Computed values

Task: estimate the r2SCAN-L result for Al₄N₂PAs (P3m1) (on the lattice of Ga4N2PAs).
Answer: density of electronic states g(E) within roughly 0.2 eV on either side of the Fermi level 0.053 states/eV per atom

Task: estimate the r2SCAN+D3(BJ) result for Sc₃Se₂O₂ (C2/m).
Answer: density of electronic states g(E) within roughly 0.2 eV on either side of the Fermi level 0.284 states/eV per atom

Task: estimate the LDA+SOC result for AuCu I (-1% uniaxial strain along [100]).
Answer: density of electronic states g(E) within roughly 0.2 eV on either side of the Fermi level 0.286 states/eV per atom and Fermi velocity averaged over the Fermi surface 9.385 10⁵ m/s

Task: estimate the HSE result for Y₂Pt₂In (Immm).
Answer: density of electronic states g(E) within roughly 0.2 eV on either side of the Fermi level 0.419 states/eV per atom, Voigt–Reuss–Hill shear modulus 40.66 GPa, modulus of elasticity (Hill average) 108.8 GPa, VRH Poisson's ratio 0.338, longitudinal sound velocity vl (polycrystalline) 4.004 km/s and polycrystalline transverse sound velocity 1.983 km/s

Task: estimate the optB86b-vdW result for Ti₄Zn (I4/mmm).
Answer: density of electronic states g(E) within roughly 0.2 eV on either side of the Fermi level 1.331 states/eV per atom

Task: estimate the HISS result for MoSbBi (I4/mmm) (+1.5% biaxial strain in the (001) plane, other dimensions held).
Answer: density of electronic states g(E) within roughly 0.2 eV on either side of the Fermi level 0.427 states/eV per atom

Q: What does PBEsol+D3 give for AgTeF₆ (Fm3̄m) (+0.8% biaxial strain in the (111) plane)?
A: The density of electronic states g(E) within roughly 0.2 eV on either side of the Fermi level is 0.169 states/eV per atom.

Task: estimate the HSE12s result for Zr₄AgGa (I422).
Answer: density of electronic states g(E) within roughly 0.2 eV on either side of the Fermi level 0.864 states/eV per atom

Q: What does r²SCAN give for Sc₂HfTe₄ (Cmmm)?
A: The density of electronic states g(E) within roughly 0.2 eV on either side of the Fermi level is 0.596 states/eV per atom.

Task: estimate the GGA-PBEsol result for WZr₃Si₃Ge (Pm).
Answer: density of electronic states g(E) within roughly 0.2 eV on either side of the Fermi level 0.540 states/eV per atom, Voigt–Reuss–Hill shear modulus 80.87 GPa, modulus of elasticity (Hill average) 208.1 GPa, VRH Poisson's ratio 0.287, longitudinal sound velocity vl (polycrystalline) 5.930 km/s and polycrystalline transverse sound velocity 3.242 km/s

Task: estimate the r2SCAN+rVV10 result for TaZrCrMo₃ (R3m) (remark: doubtful: the average over energy may be far from the value at the Fermi level itself, and can even change the other way).
Answer: density of electronic states g(E) within roughly 0.2 eV on either side of the Fermi level 0.581 states/eV per atom

Q: What does DFT-LDA give for MoVS2Se2 (P-6m2)?
A: The density of electronic states g(E) within roughly 0.2 eV on either side of the Fermi level is 0.539 states/eV per atom, the DOS spin polarization near EF is -27.46 % and the largest single-site spin moment (m_max) is 0.475 Bohr magnetons.

Q: What does HISS+SOC give for Sc3SbTe2 (Immm)?
A: The density of electronic states g(E) within roughly 0.2 eV on either side of the Fermi level is 0.461 states/eV per atom.

Q: What does optB88-vdW give for HfTaNi₄Si₄ (Cmmm) (at 20 GPa)?
A: The density of electronic states g(E) within roughly 0.2 eV on either side of the Fermi level is 0.525 states/eV per atom.

Task: estimate the GGA-PBEsol result for ordered Sn₀.₃₇₅Ge₀.₃₇₅Si₀.₂₅ (R3m).
Answer: density of electronic states g(E) within roughly 0.2 eV on either side of the Fermi level 0.180 states/eV per atom

Task: estimate the GGA-PBEsol result for BaPt₂As (I4̄2d) (at 0.5 GPa) (remark: doubtful).
Answer: density of electronic states g(E) within roughly 0.2 eV on either side of the Fermi level 0.323 states/eV per atom